DFT results

rev-vdW-DF2//r2SCAN+rVV10 gives the reaction C6H9* + H2 → hexyne + H* at a full inhibitor layer of 3-hexyne (bound by hexyne → C6H9* + ½ H2; 3.4 per nm²) on bare W(110) slab (1.48 nm² supercell) (remark: r2SCAN+rVV10 missed its lab check on layers' densities and losses; a barrierless path may exist; a higher saddle may lie on the way; the saddle may be that of another motion) an activation barrier from the adsorbed state of 0.81 eV and a transition-state energy referenced to the reactants at infinite separation of 0.49 eV.
HSE06-D3(BJ)//r2SCAN+rVV10 with a ωB97M-V cluster correction predicts that the reaction O-H* + SiH2I2 → O-SiHI2* + H2 (first ligand exchange) on amorphous SiO2 with 4.1 OH per nm² (1.45 nm² cell) (remark: r2SCAN+rVV10 missed its lab check on barriers; a lower path may exist; one patch of a glass that a learned potential made) has an activation energy from the adsorbed state of 1.66 eV, an E(TS) − E(separated reactants) of 0.72 eV, an activation barrier for the reverse reaction, starting from the adsorbed products of 2.11 eV and an effective barrier with desorption included (largest climb from any state to a later one along the reaction path) of 1.66 eV.
HSE06-D3(BJ)//r2SCAN+rVV10 gives the reaction H2O(g) → OH* + H* (dissociative adsorption) at two bonded surface atoms (bare Ge and bare Ge) on otherwise hydrogen-covered germanium (110) surface (1.36 nm² surface cell) (remark: r2SCAN+rVV10 missed its lab check on barriers) an activation energy from the adsorbed state of 1.20 eV, an apparent barrier referenced to separated reactants of 0.54 eV and an energy barrier of the reverse step of 1.88 eV.
rev-vdW-DF2//r2SCAN+rVV10 predicts that the reaction W(CO)6 → W(CO)5* + CO* at a full inhibitor layer of butanethiol (bound by BuSH → C4H9S* + ½ H2; 5.6 per nm²), less one molecule per cell, on pristine (100) surface of TiN (1.78 nm² supercell) (remark: not checked against measurements; a structure isn't fully relaxed; an unconfirmed saddle; the reference layer relaxed to a lower form) has an activation barrier from the adsorbed state of 3.07 eV.
HSE06-D3(BJ)//r2SCAN+rVV10 gives the reaction SiH3Cl(g) → SiH2Cl* + H* (dissociative adsorption) at the two atoms of one dimer (bare Si and bare Si) on otherwise H-covered Si(001)-2×1 (2.36 nm² cell) (remark: r2SCAN+rVV10 missed its lab check on barriers) an activation energy from the adsorbed state of 0.06 eV, an apparent barrier referenced to separated reactants of -0.51 eV and an energy barrier of the reverse step of 2.05 eV.
RPBE//r2SCAN+rVV10 predicts that the reaction Cl* + H* → HCl(g) (recombinative desorption) at neighbouring atoms of two dimers in one row (Si-Cl and C-H) on otherwise unpassivated Si(001)-(2×1) (2.36 nm² surface cell) (remark: r2SCAN+rVV10 missed its lab check on barriers; a higher saddle may lie on the way; a state with two lone dangling bonds may have a lower, spin-polarized form; other bonds change too; the surface rearranged as it relaxed) has a ΔE‡ of 2.37 eV, an E_a,rev (from adsorbed products) of 0.06 eV and an overall reaction barrier, maximum energy rise from any state to a subsequent state, including product desorption of 2.37 eV.
PBE0-D3(BJ) on r2SCAN+rVV10 geometries predicts that the reaction B-O + NH3 → B-NH2 + H-O of one molecule with one B-O bond in B-doped silica glass with B/Si = 4/15 (simulated as Si30B8O72) (average of 3 typical bonds) (remark: barely checked against measurements; the glass is a bond-switching model; probably about 0.2 eV too low, to judge by coupled cluster on molecules; at some sites it includes the molecule's move from another atom, where it may react more easily) has an activation energy relative to the molecule's lowest-energy state next to the bond of 1.72 eV.
rev-vdW-DF2//r2SCAN+rVV10 predicts that the reaction N-H* + AlMe2(OiPr) → N-AlMe2* + iPrOH (AlMe2(OiPr) = isopropoxodimethylaluminium) on a-Si3N4 with 4.3 NH2/nm² and 4.3 NH/nm² (1.16 nm² supercell) (remark: r2SCAN+rVV10 missed its lab check on barriers; a lower path may exist; its edge-sharing tetrahedra may be unusually reactive; one patch of a glass that a learned potential made; the slab has a lower form) has an activation barrier from the adsorbed state of 0.62 eV and a transition-state energy referenced to the reactants at infinite separation of -1.14 eV.
rev-vdW-DF2//r2SCAN+rVV10 gives the reaction OH* + AcOH → OAc* + H2O (AcOH = acetic acid) on amorphous TiO2 film surface with an areal OH density of 4.1/nm² (1.46 nm² supercell) (remark: r2SCAN+rVV10 missed its lab check on barriers; one patch of a glass that a learned potential made) an activation barrier from the adsorbed state of 0.23 eV and a transition-state energy referenced to the reactants at infinite separation of -0.95 eV.
optB88-vdW//r2SCAN+rVV10 gives the reaction Hf(NMe2)4 → Hf(NMe2)3* + NMe2* (Hf(NMe2)4 = tetrakis(dimethylamido)hafnium) on (2×2) oxygen-covered Ru(0001) surface (¼ ML in threefold hcp sites) (1.01 nm² supercell) (remark: r2SCAN+rVV10 missed its lab check on barriers; crowded by its periodic images; the saddle may be that of another motion) an activation barrier from the adsorbed state of 0.40 eV and a transition-state energy referenced to the reactants at infinite separation of -2.47 eV.
HSE06-D3(BJ)//r2SCAN+rVV10 predicts that the reaction C6H6N* + H* → aniline at a full inhibitor layer of aniline (bound by aniline + OH* → C6H6N* + H2O; 4.2 per nm²) on amorphous HfO2 film surface with an areal OH density of 6.7/nm² (1.19 nm² supercell) (remark: r2SCAN+rVV10 missed its lab check on layers' densities and losses; a higher saddle may lie on the way; an unconfirmed saddle; one patch of a glass that a learned potential made) has an energy barrier to reaction of 0.66 eV.
rev-vdW-DF2 on r2SCAN+rVV10 geometries gives the reaction B-N + NH3 → B-NH2 + H-N of one molecule with one B-N bond in amorphous SiBCN containing 8 atomic percent hydrogen (modeled as Si28B24N54C8H10) (average of 3 typical bonds) (remark: barely checked against measurements; the glass is a bond-switching model; this glass's gap and easiest reactions may be those of defects; probably about 0.2 eV too low, to judge by coupled cluster on molecules; at some sites the attacked bond doesn't fully break; at some sites it includes the molecule's move from another atom, where it may react more easily) an activation energy relative to the molecule's lowest-energy state next to the bond of 2.28 eV.